{"compound": "CsCl-type cesium hydride", "method": "DFT-r2SCAN", "magnetic moment [μB per atom]": 0.00}
{"compound": "Ni3Zn", "space_group": "Pm-3m", "method": "DFT-r2SCAN", "magnetic moment [μB per atom]": 0.36}
{"compound": "Cs3AlCH2Te2", "space_group": "Pbca", "method": "DFT-r2SCAN", "magnetic moment [μB per atom]": 0.00}
{"compound": "KTl2LaS3", "space_group": "P21/m", "method": "r²SCAN+rVV10", "magnetic moment [μB per atom]": 0.00}
{"compound": "Ag4Al", "space_group": "I4/m", "method": "DFT-r2SCAN", "magnetic moment [μB per atom]": 0.00}
{"compound": "TiGeO4", "space_group": "I-4", "method": "DFT-HSE06", "magnetic moment [μB per atom]": 0.00}
{"compound": "Li3Nb2Mo2Ru4GaGe3", "space_group": "Cm", "method": "DFT-HSE06", "magnetic moment [μB per atom]": 0.00}
{"compound": "RbAg3Au2", "space_group": "Cmmm", "method": "DFT-r2SCAN", "magnetic moment [μB per atom]": 0.00}
{"compound": "NiSeS", "space_group": "P3m1", "method": "r²SCAN+rVV10", "magnetic moment [μB per atom]": 0.00}
{"compound": "TiTeSe", "space_group": "P3m1", "method": "r²SCAN+rVV10", "magnetic moment [μB per atom]": 0.00}
{"compound": "CoGa4", "space_group": "R-3m", "method": "DFT-r2SCAN", "magnetic moment [μB per atom]": 0.00}
{"compound": "La2B8O15", "space_group": "P2/c", "method": "DFT-r2SCAN", "magnetic moment [μB per atom]": 0.00}